Simulation summary

Task: estimate the MS2 result for a 2D form of TiZrBi<sub>2</sub>Br<sub>2</sub> (remark: doubtful: it includes the strain energy of another functional's geometry).
Answer: formation energy -0.58 eV per atom

Task: estimate the DFT (LDA) result for AlB<sub>4</sub>N<sub>4</sub>P (space group Cm) (remark: doubtful: it includes the strain energy of another functional's geometry).
Answer: formation energy -0.89 eV per atom

Task: estimate the DFT-r2SCAN result for TaNiIn<sub>2</sub> (space group I4/mmm) (remark: doubtful: it includes the strain energy of another functional's geometry).
Answer: formation energy 0.36 eV per atom

Task: estimate the PET-MAD-S 1.6 (machine-learned potential) result for ordered ZnTe<sub>0.75</sub>Se<sub>0.25</sub> (space group P-43m).
Answer: formation energy -0.65 eV per atom

Q: What does DFT-PBEsol give for Zr4As5P3 (space group Pm) (remark: doubtful: it includes the strain energy of another functional's geometry)?
A: The formation energy is -0.96 eV per atom.

Task: estimate the PBE+U result for K<sub>3</sub>VF<sub>8</sub> (space group Cmcm).
Answer: formation energy -2.93 eV per atom

Task: estimate the PBE+D3(BJ) result for Al<sub>3</sub>As<sub>2</sub>Sb (space group P3m1).
Answer: formation energy -0.27 eV per atom

Task: estimate the DFT-r2SCAN result for ordered In<sub>0.5</sub>Ga<sub>0.5</sub>As (space group R-3m).
Answer: formation energy -0.09 eV per atom

Task: estimate the PET-OMat-S (machine-learned potential) result for Mn<sub>2</sub>PdPtNi<sub>4</sub> (space group Pmm2).
Answer: formation energy -0.18 eV per atom

Task: estimate the SevenNet-l3i5 (machine-learned potential) result for CdSnAl<sub>4</sub>O<sub>8</sub> (space group F-43m).
Answer: formation energy -2.34 eV per atom

Q: What does DFT-PBEsol give for MnFeNi<sub>6</sub> (space group P4/mmm)?
A: The formation energy is -0.09 eV per atom.

Task: estimate the AM05 result for NbWC2 (space group Pmm2) (remark: doubtful: it includes the strain energy of another functional's geometry).
Answer: formation energy -0.19 eV per atom

Task: estimate the rev-vdW-DF2 result for Ti<sub>2</sub>TaNbRu<sub>4</sub> (space group P4/mmm) (remark: doubtful: it includes the strain energy of another functional's geometry).
Answer: formation energy -0.50 eV per atom

Task: estimate the PBE+D3(BJ) result for In<sub>4</sub>TeSe<sub>2</sub>S (space group P3m1).
Answer: formation energy -0.44 eV per atom

Task: estimate the PET-OMat-S (machine-learned potential) result for AuNiSn<sub>2</sub> (space group P3m1).
Answer: formation energy -0.22 eV per atom

Task: estimate the DFT (LDA) result for MgPbO2 (space group P4mm) (remark: doubtful: it includes the strain energy of another functional's geometry).
Answer: formation energy -1.90 eV per atom